Calculated properties

Q: What does r2SCAN+U give for monoclinic CuNiCr2O8 (space group No. 12)?
A: The shortest Cr–O bond length is 1.61 Å, the shortest Cu–O bond length is 1.89 Å and the shortest Ni–O bond length is 2.00 Å.

Q: What does r2SCAN give for Na2PdH4 (space group I4/mmm)?
A: The shortest Pd–H bond length is 1.64 Å and the shortest Na–H bond length is 2.49 Å.

Q: What does r2SCAN give for SrSc2Si3O10 (space group P21/m)?
A: The shortest Si–O bond length is 1.61 Å, the shortest Sc–O bond length is 2.06 Å and the shortest Sr–O bond length is 2.54 Å.

Task: estimate the r2SCAN result for orthorhombic MgZr2O5 (space group No. 63).
Answer: shortest Zr–O bond length 1.98 Å and shortest Mg–O bond length 2.01 Å

Q: What does r2SCAN give for monoclinic Sn3GeO5 (space group No. 4)?
A: The shortest Ge–O bond length is 1.76 Å and the shortest Sn–O bond length is 2.08 Å.

Task: estimate the r2SCAN result for CePt3 (space group Pm-3m).
Answer: shortest Ce–Pt bond length 2.93 Å

Q: What does r2SCAN+rVV10 give for tetragonal AgIn3P2Te2 (space group No. 115)?
A: The shortest In–P bond length is 2.57 Å and the shortest Ag–Te bond length is 2.75 Å.

Q: What does r2SCAN give for orthorhombic Pb3TiO6 (space group No. 36)?
A: The shortest Ti–O bond length is 1.74 Å and the shortest Pb–O bond length is 2.16 Å.

Q: What does r2SCAN+rVV10 give for cubic Dy2CdTe4 (space group No. 227)?
A: The shortest Cd–Te bond length is 2.82 Å and the shortest Dy–Te bond length is 3.06 Å.

Task: estimate the r2SCAN+rVV10 result for tetragonal Ba3Sc2S6 (space group No. 139).
Answer: shortest Sc–S bond length 2.38 Å and shortest Ba–S bond length 3.11 Å

Task: estimate the r2SCAN result for orthorhombic BaCr2S4 (space group No. 59).
Answer: shortest Cr–S bond length 2.39 Å and shortest Ba–S bond length 3.02 Å

Task: estimate the r2SCAN+U result for monoclinic Mg2MnTa2O8 (space group No. 15).
Answer: shortest Ta–O bond length 1.82 Å, shortest Mg–O bond length 1.98 Å and shortest Mn–O bond length 2.13 Å